With r2SCAN, we obtain for Pd$_{3}$PtGe$_{4}$ [No. 6] a nearest neighbours (Pd–Ge) of 2.48 Å and a nearest neighbours (Pt–Ge) of 2.49 Å.

With r2SCAN, we obtain for CaReO$_{4}$ [No. 60] a nearest neighbours (Re–O) of 1.81 Å and a nearest neighbours (Ca–O) of 2.34 Å.

Calculations on Pd$_{5}$AuIn$_{2}$ [No. 139] with r2SCAN yield a nearest neighbours (Pd–Au) of 2.82 Å, a nearest neighbours (Pd–In) of 2.82 Å and a nearest neighbours (Pd–Pd) of 2.82 Å.

With r2SCAN, we obtain for HfVFe [No. 38] a nearest neighbours (Fe–Fe) of 2.46 Å, a nearest neighbours (V–Fe) of 2.46 Å and a nearest neighbours (Hf–Fe) of 2.93 Å.

Calculations on indium monofluoride [No. 176] with r2SCAN+rVV10 yield a nearest neighbours (In–F) of 2.31 Å.

With r2SCAN+rVV10, we obtain for Na$_{2}$YNpTe$_{4}$ [No. 10] a nearest neighbours (Y–Te) of 3.09 Å, a nearest neighbours (Np–Te) of 3.15 Å and a nearest neighbours (Na–Te) of 3.20 Å.

Calculations on NbZnAl [Imma] with r2SCAN yield a nearest neighbours (Zn–Zn) of 2.49 Å, a nearest neighbours (Zn–Al) of 2.52 Å and a nearest neighbours (Nb–Al) of 2.94 Å.

Calculations on Sc4InC2S [P-6m2] with r2SCAN yield a nearest neighbours (Sc–C) of 2.30 Å, a nearest neighbours (Sc–S) of 2.64 Å and a nearest neighbours (Sc–In) of 3.26 Å.

Calculations on NaMnBrCl$_{2}$ [No. 63] with r2SCAN+U yield a nearest neighbours (Mn–Cl) of 2.56 Å, a nearest neighbours (Mn–Br) of 2.71 Å and a nearest neighbours (Na–Br) of 2.92 Å.

Calculations on La$_{2}$NiScS$_{5}$ [No. 36] with r2SCAN yield a nearest neighbours (Ni–S) of 2.24 Å, a nearest neighbours (Sc–S) of 2.56 Å and a nearest neighbours (La–S) of 2.90 Å.

Calculations on Tl$_{3}$La$_{2}$NpSe$_{6}$ [No. 12] with r2SCAN+rVV10 yield a nearest neighbours (Np–Se) of 2.95 Å, a nearest neighbours (La–Se) of 3.01 Å and a nearest neighbours (Tl–Se) of 3.31 Å.

Calculations on CaInUCl$_{6}$ [No. 163] with r2SCAN+U yield a nearest neighbours (Ca–Cl) of 2.74 Å, a nearest neighbours (U–Cl) of 2.78 Å and a nearest neighbours (In–Cl) of 3.21 Å.

Calculations on C$_{7}$H$_{6}$BrN$_{5}$ [No. 2] with r2SCAN+rVV10 yield a nearest neighbours (C–H) of 1.08 Å, a nearest neighbours (N–N) of 1.31 Å, a nearest neighbours (C–N) of 1.33 Å, a nearest neighbours (C–C) of 1.38 Å and a nearest neighbours (C–Br) of 1.89 Å.

Calculations on In$_{2}$NbCl$_{4}$F$_{2}$ [No. 12] with r2SCAN+rVV10 yield a nearest neighbours (Nb–F) of 1.90 Å, a nearest neighbours (Nb–Cl) of 2.46 Å and a nearest neighbours (In–F) of 2.94 Å.

With r2SCAN, we obtain for Ba$_{2}$CaC$_{6}$O$_{6}$N$_{6}$ [No. 148] a nearest neighbours (C–O) of 1.29 Å, a nearest neighbours (C–N) of 1.35 Å, a nearest neighbours (Ca–O) of 2.35 Å and a nearest neighbours (Ba–O) of 2.85 Å.

Calculations on Sr$_{2}$Pd$_{6}$Sb [No. 12] with r2SCAN yield a nearest neighbours (Pd–Sb) of 2.62 Å and a nearest neighbours (Sr–Pd) of 3.04 Å.

With r2SCAN, we obtain for Rh$_{2}$MnGe [No. 123] a nearest neighbours (Rh–Ge) of 2.63 Å and a nearest neighbours (Rh–Mn) of 2.63 Å.

Calculations on SrIn$_{2}$Al$_{2}$ [No. 139] with r2SCAN yield a nearest neighbours (In–Al) of 2.79 Å and a nearest neighbours (Sr–In) of 3.56 Å.

Calculations on C$_{6}$H$_{6}$NO$_{6}$PZn [No. 11] with r2SCAN+rVV10 yield a nearest neighbours (Zn–O) of 2.03 Å.

Calculations on Th2CH2 [P-3m1] with r2SCAN yield a nearest neighbours (Th–H) of 2.40 Å and a nearest neighbours (Th–C) of 2.64 Å.

Calculations on Tl$_{2}$PbNpCl$_{8}$ [No. 10] with r2SCAN+U yield a nearest neighbours (Np–Cl) of 2.57 Å, a nearest neighbours (Pb–Cl) of 2.82 Å and a nearest neighbours (Tl–Cl) of 3.00 Å.

With r2SCAN+U+rVV10, we obtain for InSn$_{2}$VCl$_{8}$ [No. 2] a nearest neighbours (V–Cl) of 2.35 Å, a nearest neighbours (Sn–Cl) of 2.61 Å and a nearest neighbours (In–Cl) of 3.08 Å.

With r2SCAN, we obtain for FeNiCu2 [Pmm2] a nearest neighbours (Fe–Ni) of 2.48 Å and a nearest neighbours (Cu–Cu) of 2.50 Å.

With r2SCAN, we obtain for V$_{4}$NiGaC$_{2}$ [No. 187] a nearest neighbours (V–C) of 2.00 Å, a nearest neighbours (V–Ni) of 2.54 Å and a nearest neighbours (V–Ga) of 2.69 Å.

With r2SCAN+U, we obtain for KSr$_{2}$UO$_{5}$ [No. 71] a nearest neighbours (U–O) of 2.14 Å, a nearest neighbours (Sr–O) of 2.41 Å and a nearest neighbours (K–O) of 3.14 Å.

With r2SCAN, we obtain for HfVAu$_{4}$ [No. 123] a nearest neighbours (Au–Au) of 2.77 Å, a nearest neighbours (V–Au) of 2.84 Å and a nearest neighbours (Hf–Au) of 2.88 Å.

Calculations on Ti$_{5}$Rh [No. 65] with r2SCAN yield a nearest neighbours (Ti–Rh) of 2.72 Å and a nearest neighbours (Ti–Ti) of 2.74 Å.

With r2SCAN, we obtain for Ca$_{3}$Cu$_{8}$Ga [No. 160] a nearest neighbours (Cu–Cu) of 2.52 Å, a nearest neighbours (Cu–Ga) of 2.86 Å and a nearest neighbours (Ca–Cu) of 2.87 Å.

With r2SCAN, we obtain for Pd$_{2}$PtGe [No. 69] a nearest neighbours (Pt–Ge) of 2.48 Å and a nearest neighbours (Pd–Ge) of 2.49 Å.

With r2SCAN+rVV10, we obtain for TaRh$_{2}$Te$_{6}$ [No. 12] a nearest neighbours (Rh–Te) of 2.64 Å and a nearest neighbours (Ta–Te) of 2.72 Å.

Calculations on CaAtF [No. 129] with r2SCAN+rVV10 yield a nearest neighbours (Ca–F) of 2.36 Å and a nearest neighbours (Ca–At) of 3.36 Å.

Calculations on Tl2CoCr2Se6 [C2/m] with r2SCAN yield a nearest neighbours (Co–Se) of 2.42 Å, a nearest neighbours (Cr–Se) of 2.51 Å and a nearest neighbours (Tl–Se) of 3.18 Å.